DFT results

## RbZn₂Br₅ [C2, No. 5], on the lattice of RbZn2I5
LDA results
calculated bandgap energy: 3.17 eV

## MoIrCu₄ [F4̄3m, No. 216]
mBEEF results
calculated bandgap energy: 0.00 eV

## NbSnPtSe₆ [R3, No. 146], on the lattice of NbSnPtS6
r2SCAN results
calculated bandgap energy: 0.00 eV

## BaLa2Ir [R-3m], +1% biaxial strain in the (0001) plane, other dimensions held
vdW-DF-cx results
calculated bandgap energy: 0.00 eV

## C28H14Cl2N4 [P-1], +1.5% biaxial strain in the (001) plane
HSE06+D3(BJ) results
remark: doubtful: the k-mesh, or the interpolation on it, may be too coarse
calculated bandgap energy: 0.20 eV

## A15 Ta₃Au, -3% biaxial strain in the (111) plane
LDA results
calculated bandgap energy: 0.00 eV
expt.: unstrained Ta3Au (A15, Pm-3n): band gap 0 eV (a metal, no gap)

## YPd₄Cu₂Al [R3̄m, No. 166]
PBEsol results
calculated bandgap energy: 0.00 eV

## HfGeN2O [Cc], -0.5% biaxial strain in the (001) plane
HSE06 results
calculated bandgap energy: 4.85 eV

## PbMn₄Se₂Te₃ [I4̄m2, No. 119]
HSE06 results
calculated bandgap energy: 1.20 eV

## PbHg₂SeTe₂ [Cm, No. 8]
HSE06 results
calculated bandgap energy: 1.17 eV

## C₁₂H₁₂S₄ [P2₁/c, No. 14], at 2 GPa
DD-RSH-CAM results
calculated bandgap energy: 2.93 eV

## Cs₂InBiI₆ [Fm3̄m, No. 225], +1.5% biaxial strain in the (111) plane
PBEsol results
remark: doubtful: the gap is so narrow that the bands may be crossed or inverted
calculated bandgap energy: 0.13 eV

## MoClI₃ [P6₃mc, No. 186]
B1WC results
calculated bandgap energy: 1.84 eV

## TaRh₂Al [P4/mmm, No. 123], -3% uniaxial strain along [110]
r2SCAN results
calculated bandgap energy: 0.00 eV

## Y6ScInN8 [P2/m], -0.8% uniaxial strain along [100]
GW (G₀W₀@PBEsol) results
calculated bandgap energy: 1.13 eV

## Li₂ZnTi₃O₈ [P2₁3, No. 198], +0.8% biaxial strain in the (001) plane
HSE06 results
calculated bandgap energy: 4.93 eV